First-principles data

| Compound | System | Method | Remark | Result |
|---|---|---|---|---|
| isolated slab with 6 metal-atom layers built from bulk P42/nmc HfO₂ in the (001) orientation | indices in the a, b, c = 3.6, 3.6, 5.2 Å setting, adsorbate-free | r2SCAN+rVV10 | not checked against measurements | γ_surf (mean of both faces) 1.8 J/m²; E − E(bulk monoclinic P21/c) 597.1 meV per cation; bulk energy of the parent phase with respect to monoclinic P21/c bulk 127.8 meV per cation; magnitude of the vacuum-level step across the film 0.00 eV |
| a free-standing (010) film of 6 cation layers cut from polar orthorhombic (Pca21) ZrO2 | polar axis c, at +1.5% biaxial strain, bare | r2SCAN+rVV10 | not checked against measurements; it may have no barrier to the lower form; only metastable | γ_surf (mean of both faces, relative to the equally strained crystal) 2.0 J/m²; ΔE vs. unstrained bulk m-phase (P21/c) 630.0 meV per cation; relative energy (vs. this slab's lowest-energy structure found) 27 meV per cation; magnitude of the vacuum-level step across the film 0.00 eV |